formula	space group	case	experimental value	theory	remark	result
Sn₅MgO₆	P4mm, tetragonal	biaxially strained by +1.6% in the (001) plane	-	LAK	-	hole effective mass (harmonic mean over directions) 1.502 m₀
disilicon dinitride oxide	Cmc2₁, orthorhombic	biaxially strained by +1% in the (100) plane	-	PBE+D3	-	hole effective mass (harmonic mean over directions) 2.277 m₀
Li₃NbS₄	P-43m, cubic	biaxially strained by +1.5% in the (001) plane	-	PBEsol	doubtful	hole effective mass (harmonic mean over directions) 2.032 m₀
HgZn5Te6	Cm	-2% biaxial strain in the (100) plane	-	LDA	-	hole effective mass (harmonic mean over directions) 0.158 m₀
cubic perovskite LAO	-	applied [001]–[110] shear of +1.12%	-	PBE	doubtful	hole effective mass (harmonic mean over directions) 0.922 m₀
Al2TaSbO8	P2	-	-	PBEsol	doubtful	hole effective mass (harmonic mean over directions) 1.549 m₀
Hf2ZrTiO8	C222	+3% biaxial strain in the (001) plane	-	rev-vdW-DF2	doubtful	hole effective mass (harmonic mean over directions) 1.852 m₀
YGe₂NbO₈	I-4, tetragonal	-	-	r2SCAN	doubtful	hole effective mass (harmonic mean over directions) 1.570 m₀
ordered Cd₀.₅Mg₀.₃₇₅Zn₀.₁₂₅Te	I-4m2, tetragonal	-	-	PBE	-	hole effective mass (harmonic mean over directions) 0.247 m₀
Ce₂HfO₆	Immm, orthorhombic	uniaxial strain ε = +2% along [100]	-	PBEsol	-	hole effective mass (harmonic mean over directions) 1.553 m₀; strain energy per atom 2.862 meV atom⁻¹; uniaxial tensile stress (negative in compression) 3.921 GPa
M'-lutetium tantalate	-	uniaxial strain ε = +0.5% along [010]	-	PBEsol	-	hole effective mass (harmonic mean over directions) 1.976 m₀; strain energy per atom 0.054 meV atom⁻¹; uniaxial tensile stress (negative in compression) 0.577 GPa
gallium(III) phosphide	R-3m, rhombohedral	-	GaP (zincblende, F-43m): hole mass 0.62 m_e	PBEsol	-	hole effective mass (harmonic mean over directions) 0.218 m₀
Pb₃Sn₂TiO₉	Pm, monoclinic	-	-	PW91	-	hole effective mass (harmonic mean over directions) 0.825 m₀
Al4GaN5	R3m	+0.8% biaxial strain in the (0001) plane	-	PBEsol	-	hole effective mass (harmonic mean over directions) 0.687 m₀; strain energy per atom 1.937 meV atom⁻¹; average in-plane stress (tensile positive) 3.747 GPa
BaMgS2O7	Ama2	-	-	PBE	doubtful	hole effective mass (harmonic mean over directions) 2.264 m₀
ordered Ga₀.₆₂₅Al₀.₃₇₅Se	P3m1, trigonal	+3% (0001) biaxial strain, out-of-plane dimension fixed	-	PBE+D3(BJ)	-	hole effective mass (harmonic mean over directions) 0.252 m₀; strain energy per atom 14.35 meV atom⁻¹; average in-plane stress (tensile positive) 3.120 GPa
CuGaCl₄	Cmmm, orthorhombic	external pressure of 6 GPa	-	MS2	doubtful	hole effective mass (harmonic mean over directions) 2.158 m₀
silicon dioxide	Fddd, orthorhombic	-	-	BLYP	-	hole effective mass (harmonic mean over directions) 2.463 m₀
ordered Zr₀.₅Ti₀.₅O₂	P-4m2, tetragonal	-	-	PBEsol	doubtful	hole effective mass (harmonic mean over directions) 1.516 m₀
Ga₂B₂N₃As	Pmm2, orthorhombic	external pressure of 2 GPa	-	LDA	-	hole effective mass (harmonic mean over directions) 1.145 m₀
Mg₆SnO₇	R-3m, rhombohedral	-	-	WC	-	hole effective mass (harmonic mean over directions) 1.448 m₀
aluminum nitride	P6₃/mmc, hexagonal	-	-	revTPSS	-	hole effective mass (harmonic mean over directions) 0.637 m₀
InAlO₃	R32, rhombohedral	uniaxial strain ε = +0.75% along [0001]	-	PBEsol	doubtful	hole effective mass (harmonic mean over directions) 1.706 m₀
CaCd₂P₂	P-3m1, trigonal	-	-	PBE+D3	-	hole effective mass (harmonic mean over directions) 0.188 m₀